Calculated properties

Interstitial H in B20 CoSi (space group P213) was studied in r²SCAN, where its E_bind (single H interstitial) equals -1.00 eV, its volume occupied by a single inserted H atom equals 2.6 Å³ and its ΔM_tot of the cell on adding one H atom equals 0.00 μ_B.

Within r²SCAN, H_i in Sr5La5CuNi4O20 (space group No. 1) is found to have an E_bind (single H interstitial) of 0.46 eV, a volume occupied by a single inserted H atom of 7.8 Å³ and a ΔM_tot of the cell on adding one H atom of 1 μ_B.

H_i in Ni7B3 (space group No. 186) was studied in r²SCAN, where its E_bind (single H interstitial) equals -0.15 eV, its volume occupied by a single inserted H atom equals 3.1 Å³ and its ΔM_tot of the cell on adding one H atom equals 0.00 μ_B.

H_i in TbAuGa2 (space group No. 63) was studied in r²SCAN (remark: 4f moments left out), where its E_bind (single H interstitial) equals -0.40 eV, its volume occupied by a single inserted H atom equals 8.2 Å³ and its ΔM_tot of the cell on adding one H atom equals 0.00 μ_B.

Within BEEF-vdW, H_i in CaPd (space group No. 221) is found to have an E_bind (single H interstitial) of 0.21 eV, a volume occupied by a single inserted H atom of 0.4 Å³ and a ΔM_tot of the cell on adding one H atom of 0.00 μ_B.

Interstitial H in NdPdSn (space group Pnma) was studied in r²SCAN (remark: 4f moments left out), where its E_bind (single H interstitial) equals 0.26 eV, its volume occupied by a single inserted H atom equals 0.8 Å³ and its ΔM_tot of the cell on adding one H atom equals 0.00 μ_B.

Within r²SCAN, interstitial H in L12 YPd3 (space group Pm-3m) is found to have an E_bind (single H interstitial) of 0.32 eV, a volume occupied by a single inserted H atom of 2.1 Å³ and a ΔM_tot of the cell on adding one H atom of 0.00 μ_B.

H_i in hcp Ni was studied in r²SCAN, where its E_bind (single H interstitial) equals -0.13 eV and its volume occupied by a single inserted H atom equals 2.1 Å³.